First-principles data

With PBEsol on HSE06 geometries, we obtain for La on Zr's site next to interstitial H in monoclinic ZrO2 in P21/c (charge +1, spin 1/2, about C1 symmetry, nucleus: Zr with 7 O at 2.03 to 2.32 Å, 3.95 Å from the atom with the most spin) (remark: a lower, rearranged state exists; the isotropic part lacks core polarization) a b(⁹¹Zr) (axial hf coupling, A∥ = a + 2b) of -4.32 MHz.